Simulation summary

Hf3TaSiGe (Aem2) | DFT-HSE06 | N(E) within ~0.4 eV of E_F: 0.326 states/eV per atom